Simulation summary

Within DFT-r2SCAN, Zn substituting for In (next to 1 Au, 10 Co and 3 In) in Co7AuIn4 (P2/m) (1 in 8) is found to have a lattice constant a of 5.346 Å, a lattice constant b of 4.278 Å, a lattice constant c of 7.533 Å, a mean distance from the doped site to its 14 nearest neighbours of 2.764 Å and a change in volume per atom of -0.127 %.